{"compound": "trigonal RbKCu2Se2", "space_group": "P-3m1, no. 164", "method": "LDA+U", "computed smallest direct gap [eV]": 0.445}
{"compound": "tetragonal CaFe2S4", "space_group": "I4/m, no. 87", "method": "HSE03", "computed smallest direct gap [eV]": 2.565, "hole mass (harmonic mean over directions) [m_e]": 1.161, "shear modulus (Hill average) [GPa]": 14.40, "Young's modulus (Hill average) [GPa]": 33.87, "largest spin moment on one atom [μB]": 3.747, "Poisson's ratio (Hill average)": 0.176}
{"compound": "rhombohedral CaPtH2", "space_group": "R-3m, no. 166", "method": "AM05", "computed smallest direct gap [eV]": 0.820}
{"compound": "monoclinic Rb2NaGaI4", "space_group": "P2/m, no. 10", "system": "pressurized to 2 GPa", "method": "B3LYP", "computed smallest direct gap [eV]": 4.267}
{"compound": "trigonal YSc4InN6", "space_group": "P-3m1, no. 164", "method": "r²SCAN", "computed smallest direct gap [eV]": 1.592}
{"compound": "orthorhombic AgC2N3", "space_group": "Pnma, no. 62", "system": "ε_biax = +2% in the (001) plane", "method": "HSE", "computed smallest direct gap [eV]": 5.139}
{"compound": "hexagonal HfSiO4", "space_group": "P6_3mc, no. 186", "system": "constrained to the TiSiO4 lattice", "method": "HSE", "computed smallest direct gap [eV]": 6.460}
{"compound": "trigonal Pb3SrNb2O9", "space_group": "P-3m1, no. 164", "method": "DFT-LDA", "computed smallest direct gap [eV]": 2.459}